am-InGaZnO4, In atom (neighbours O at 2.11, 2.12, 2.13 and 2.27 Å; nearest metal Zn at 3.04 Å; 2.05 Å from the defect) with the most spin in its sphere at an O vacancy (charge +1; the missing O was bonded to 1 In and 3 Zn; nearest metals Zn at 2.0 Å, In at 2.1 Å, Zn at 2.2 Å, Zn at 2.5 Å and Zn at 3.4 Å) | HSE06 on r2SCAN geometries (remark: not checked against measurements; a learned potential made the glass; it may ionize in a larger cell; this method's Ga and In couplings were 30 to 70% too small in two measured radicals; the isotropic part lacks core polarization; this form is never the stable one in HSE06) | a_iso(¹¹⁵In) 3059 MHz | ¹¹⁵In HFCC (smallest-magnitude principal component) 2996 MHz | principal ¹¹⁵In hyperfine coupling constant of intermediate magnitude 2999 MHz | largest-magnitude principal value of the ¹¹⁵In hyperfine tensor 3183 MHz